Simulation summary

crystal, case, theory, remark, "binding energy between defect and domain wall, E_b > 0 for attraction [eV]", abs(ΔE) between the two domains [eV]
Mg-for-Ga substitution at the (11-20) 180° domain wall of wurtzite-structure GaN, "IDB in the armchair configuration, defect charge q = -1, DW area of 114 Å² per defect", LDA on r2SCAN+rVV10 geometries, "not checked against measurements; uncorrected for its images' field, which can attract the wall", 0.042, 0.000